compound; symmetry; case; theory; remark; result
the gas-phase dissociative electron attachment e⁻ + GaMe2(vinyl) → GaMe(vinyl) + CH3⁻; -; -; ωB97M-V//ωB97X-D3(BJ); not checked against measurements; thermochemical threshold energy at 0 K 3.21 eV
tetragonal SrTiO3; -; point defect Al_Ti, charge 0, spin 1/2, about C1 symmetry, nucleus: O with 1 Al at 1.90 Å, 1 Ti at 1.96 Å and 4 Sr at 2.75 to 2.78 Å, 2.61 Å from the atom with the most spin; DD-PBE0 on HSE06 geometries; "this charge is never the stable one; some of the distortion may be the host's own; the sign means little, as η is near 1"; quadrupole coupling eQVzz/h of ¹⁷O 2.16 MHz
C_BV_N in an unsupported honeycomb BN monolayer (h-BN); -; -; dielectric-dependent range-separated hybrid r2SCAN; -; "most stable charge with Fermi level in mid gap 0.00 e; highest stable charge 2 e; lowest stable charge -2 e"
B-Nb2O5; No. 15; point defect Li_i; DD-RSH-CAM; "a lower state may be missing; this method missed its lab check on levels"; emission width at 300 K (hole capture at charge 0) 0.67 eV
CoAl; No. 221; free-standing 1 nm thick (110) film, 5 ML, T = 300 K, I ∥ [001]; RPBE on rescaled PBEsol geometries; not checked against measurements; "ballistic conductance per width (Fermi level shifted by -0.2 eV) 10.8 G₀/nm; ballistic conductance per width (Fermi level shifted by -0.1 eV) 11.4 G₀/nm; ballistic conductance per width (Fermi level shifted by +0.1 eV) 9.31 G₀/nm; ballistic conductance per width (Fermi level shifted by +0.2 eV) 8.94 G₀/nm"
gas-phase dissociative electron attachment e⁻ + ReMe4 → ReMe3⁻ + CH3; -; -; CCSD(T)//ωB97X-D3(BJ); not checked against measurements; thermochemical threshold energy at 0 K 1.93 eV
M-phase (P21/c) ZrO2 (-111) film with 5 layers of metal ions and vacuum on both sides; -; 3 NH3 adsorbed on each surface per 44 Å² cell; one-shot HSE06 on r2SCAN+rVV10 orbitals and geometries; "not checked against measurements; sensitive to the arrangement of H"; change in ionisation energy from the bare film (from the bulk band edge, mean of both faces) -2.54 eV
wurtzite ZnO; P63mc; Au on Zn's site, charge 0, spin 1/2, about Cs symmetry, nucleus: Au with 3 O at 2.04 to 2.25 Å, part of the defect and with the most spin; PBEsol on HSE06 geometries; "transition-metal guests' couplings missed their lab check; the orbital term is left out, and may be large"; "isotropic ¹⁹⁷Au hyperfine coupling a 211 MHz; axial ¹⁹⁷Au hyperfine coupling b (A∥ = a + 2b) -12.8 MHz"
gas-phase ion-pair formation e⁻ + Al(O)Me → AlMe⁺ + O⁻ + e⁻; -; -; r2SCAN-D4//ωB97X-D3(BJ); not checked against measurements; thermochemical threshold energy at 0 K 11.49 eV
β-Si3N4; -; V_N-V_Si complex, 3-fold Si-coordinated N site, mean distance 1.73 Å, total magnetic moment 3 μB for q = +2 and 2 μB for q = +1; r2SCAN meta-GGA; "the same atoms are lower as another defect; the spin is unsure; one charge would lose its carrier to a band; such energies were too low in their lab check"; "vertical emission energy if radiative (electron capture at charge +2) 4.67 eV; vertical photoionization energy (hole release from charge +2) 0.32 eV"
pristine tungsten (110) substrate; -; "surface W atom (bonded to 10 W, and to P of the adsorbate; level with the adsorbate-free surface's top heavy atom; one of 2 alike) beside reacted PH3 (split into HP (on W) and 2 × H (on W)), 0.88 nm⁻² coverage"; r2SCAN+rVV10; other products may be lower; "shortest bond length W-W 2.68 Å; longest bond length W-W 3.36 Å; bond length W-P (to the adsorbate) 2.38 Å"
undercoordinated Si atom with three O neighbours near the interface in model 3 of SiO2 on Si(001); -; 3.6 Å into the amorphous SiO2 from interface 2, total charge 0, reaction: Si• + HCl → Si-Cl + H; HISS; "one path at one site in one model; the released atom ends up bonded, not free; not checked against measurements"; forward barrier 0.44 eV
gas-phase dissociative ionization e⁻ + SiF3(OPh) → SiF3 + OPh⁺ + 2 e⁻; -; -; ωB97M-V//ωB97X-D3(BJ); not checked against measurements; thermochemical threshold energy at 0 K 13.16 eV
CH3NHCH adsorbed on the Rh(111) surface; -; -; RPBE//rev-vdW-DF2; the same calculation in rev-vdW-DF2 missed its lab check; formation energy (against CH4(g), NH3(g) and H2(g)) 2.51 eV
reaction [Hg(H2O)6]²⁺ + C2H3N3 ⇌ [Hg(C2H3N3)(H2O)5]²⁺ + H2O in aqueous solution; -; ligand, in any protonation state: 1,2,4-triazole; ωB97M-V/SMD//B3LYP-D4 with no outer waters; "this method missed its lab check; the method's mean absolute error on like measurements is 8.1 log units"; "log10 of the binding constant at 25 °C 3.1; standard Gibbs energy of reaction at 25 °C -17.9 kJ/mol"
amorphous InGaZnO4 of low density (5.53 g/cm³); -; "In atom (bonded to 6 O; 2.79 Å from the defect) at interstitial H (charge +1; as a hydroxyl; nearest metals Zn at 2.5 Å, Ga at 2.7 Å, In at 2.8 Å, Zn at 2.9 Å and Zn at 3.0 Å)"; HSE06 on r2SCAN geometries; "such values missed their lab check, which had only other elements; a learned potential made the glass"; quadrupole coupling C_Q of ¹¹⁵In -253 MHz
alpha-Al2O3; R-3c; P on Al's site, charge -2, P relaxed off the site, no free-carrier scattering, averaged over directions; r2SCAN + T-matrix and Boltzmann transport; "this method missed its lab check on dopants that give free carriers; the defect's scattering is probably a little low"; "threshold defect concentration (lowering the lattice thermal conductivity at 300 K by 10%) 1.9e+19 cm⁻³; threshold defect concentration (lowering the lattice thermal conductivity at 300 K by 50%) 2.8e+20 cm⁻³"
clean (0001) surface of ruthenium; -; "reaction [C2H5O]* + HfCp(NMe2)3 → NMe2* + [C2H5O]Hf(C5H5)(NMe2)2 (HfCp(NMe2)3 = (cyclopentadienyl)tris(dimethylamido)hafnium) at a full inhibitor layer of ethanol (bound by EtOH → C2H5O* + ½ H2; 5.7 per nm²), 1.57 nm² of surface per supercell"; r2SCAN+rVV10; "not checked against measurements; a lower path may exist; an inhibitor lifts off the surface, over an unknown barrier; from a constrained structure, not a true saddle"; "transition-state energy (relative to the separated reactants) 1.14 eV; activation barrier (from the adsorbed state) 1.78 eV"
gaseous Sb(SiH3)2; -; name: bis(silyl)antimony; ωB97M-V//ωB97X-D3(BJ); -; "Sb 5p share of the orbital emptied by vertical ionization 90 %; H 1s share of the orbital emptied by vertical ionization 8 %; root-mean-square radius of the orbital emptied by vertical ionization 1.8 Å"
clean Si(001)-2x1, Sb top layer; -; reaction N (adatom) + Sb (top layer) → N (top layer) + Sb (adatom) (an adatom's exchange into the top layer), slab model with a 2.36 nm² lateral cell; transition-state theory on HSE06-D3(BJ)//r2SCAN+rVV10; not checked against measurements; "log10 of the rate constant of crossing the barrier in s⁻¹ (from an intermediate, 400 °C) 7.6; log10 of the rate constant of crossing the barrier in s⁻¹ (from an intermediate, 600 °C) 8.7; log10 of the rate constant of crossing the barrier in s⁻¹ (from an intermediate, 800 °C) 9.5; log10 of the rate constant of crossing the barrier in s⁻¹ (from an intermediate, 1000 °C) 10.0"
the aqueous equilibrium [NbOF2(OH)2(H2O)]⁻ ⇌ [NbOF2(OH)3]²⁻ + H⁺; -; -; LC-ωPBE-D3(BJ)/SMD//B3LYP-D4 with no outer waters and a literature proton hydration energy; "the same calculation in ωB97M-V/SMD missed its lab check; the method's mean absolute error on like measurements is 4.1 log units"; pKa at 25 °C 13.8
added Si atom in a-Ta50N32O18; -; optimized from starting points in the largest free-volume pockets, avg. over sites; PBEsol on r2SCAN geometries; "the same calculation in r2SCAN missed its lab check; a learned potential made the glass; the glass settled further at some sites; single hops understate the barrier to diffusion"; "barrier of the easiest single hop 1.20 eV; solution energy at the easiest hop's saddle (against bulk Si) 1.43 eV"
amorphous-phase GeS2; -; one He atom, at the bottleneck in one periodic cell, closest contact 2.66 Å between He of the gas and S of the glass, opening centred 2.25 Å from the nearest atom of the undisturbed structure; r2SCAN+rVV10; "not checked against measurements; a learned potential made the glass"; "barrier to permeation (highest point of the easiest path through the glass, relative to the free gas) 0.33 eV; barrier to diffusion (highest point of the easiest path through the glass, relative to the lowest site) 0.36 eV; zero-point correction to the barrier to permeation 0.04 eV"
decomposition of adsorbed Al(CH3CH(CH2)CH3)3Cl to adsorbed Al(CH3CH(CH2)CH3)2Cl and adsorbed CH3CH(CH2)CH3 on Al3Ti(110) with Al termination; -; -; harmonic transition-state theory on r2SCAN+rVV10//rev-vdW-DF2; "the same calculation in rev-vdW-DF2 missed its lab check on barriers; no saddle, as the path falls straight to the products"; "log10 of the forward rate constant in s⁻¹ (200 °C) 8.3; log10 of the forward rate constant in s⁻¹ (300 °C) 9.1; log10 of the forward rate constant in s⁻¹ (400 °C) 9.7; log10 of the backward rate constant in s⁻¹ (300 °C, per site at unit coverages) 5.1"
gaseous Pd(dmp)2; -; dmp: 3-dimethylaminopropyl; PBE0-D3(BJ); -; "dipole moment 4.54 D; HOMO energy -4.99 eV; theoretical HOMO-LUMO gap 4.65 eV; zero-point energy 885.6 kJ/mol; standard entropy at 298 K 512 J/(mol K); harmonic wavenumber of the strongest infrared band 2987 cm-1"
gaseous RhCl(NH2)⁻; -; triplet, anion of: amidochlororhodium; ωB97X-D3(BJ); -; "zero-point energy 0.654 eV; lowest harmonic wavenumber 91 cm-1; highest harmonic wavenumber 3630 cm-1"
gas-phase ion-pair formation e⁻ + Ni(CO)2(NCMe) → Ni(CO)(NCMe)⁻ + CO⁺ + e⁻; -; NCMe: acetonitrile; ωB97M-V//ωB97X-D3(BJ); "not checked against measurements; the double hybrid and the other functionals disagree"; thermochemical threshold energy at 0 K 15.09 eV
silanol-terminated SiO2(101) in the α-cristobalite structure, αOH = 4.9 OH/nm² (single silanols only); -; "reaction O-Hf(NEt2)3* → O-Hf(NHEt)(NEt2)2* + CH2=CH2 (alkene elimination; following O-H* + Hf(NEt2)4 → O-Hf(NEt2)3* + HNEt2; the grafted Hf is bonded to one O and one OH of the surface), slab model with a 1.63 nm² lateral cell"; ωB97M-V//r2SCAN+rVV10; not checked against measurements; "reaction energy (to the separated products) 1.19 eV; reaction energy (to the separated products, at the best site found) 0.83 eV; reaction energy (to the adsorbed products, before desorption) 0.78 eV; desorption energy of the gaseous product 0.41 eV"
gas-phase reaction P(OEt)3 → P(OH)(OEt)2 + C2H4; -; -; ωB97M(2)//PBE0-D3(BJ); not checked against measurements; reaction enthalpy at 298 K 63.8 kJ/mol
BaSnO3 (perovskite); -; (001)-oriented film under -1% biaxial strain, space group P4/mmm; r2SCAN+rVV10; "not checked against measurements; functionals give different space groups"; "mean bond length of Ba 2.901 Å; shortest bond of Ba 2.885 Å; effective coordination number of Ba 12.0; largest displacement of Ba from its ideal site 0.00 Å; mean bond length of Sn 2.050 Å; shortest bond of Sn 2.040 Å"
pristine Si(100) in the p(2×2) asymmetric-dimer structure; -; one impact of a neutral 50 eV Ar atom, perpendicular impact on a slab at 0 K, lateral offsets of 1.79 Å from an uppermost Si and 0.84 Å from Si lying 1.4 Å below the top, depth positive below the highest host atom; r2SCAN molecular dynamics; one trajectory, not a mean; "kinetic energy of the projectile (at 27.3 fs) 28.01 eV; kinetic energy of the projectile (at 74.9 fs) 3.20 eV; kinetic energy of the projectile (at 207 fs) 2.62 eV; kinetic energy of the projectile (at 279 fs) 3.16 eV; kinetic energy of the projectile (at 357 fs) 3.44 eV"
free-standing (001) slab of antipolar orthorhombic (Pbca) HfO2 with 6 cation layers; -; 10.0 × 5.2 × 5.0 Å cell setting, bare surfaces, lateral lattice parameters relaxed, areas from the unrelaxed slab; r2SCAN+rVV10; not checked against measurements; "lower principal in-plane strain from the bulk's lattice (positive if tensile) -0.90 %; higher principal in-plane strain from the bulk's lattice (positive if tensile) 0.62 %; energy gained by relaxing the in-plane lattice 2.6 meV per cation"